DFT results

compound & symmetry & system & method & calculated bandgap [eV] \\
\hline
AlB7P8 & P-6m2 & at 4.5 GPa & LDA & 0.00 \\
TiMoS4 & P-6m2 & +1.5% uniaxial strain along [1-100], other dimensions held & PBE+D3(BJ) & 0.00 \\